1. ZrC12 (space group Fm-3m): AM05 density of states within about 0.4 eV of the Fermi level 0.447 states/eV per atom
2. InSb (space group Pmmn): PBE+D3(BJ) density of states within about 0.4 eV of the Fermi level 0.452 states/eV per atom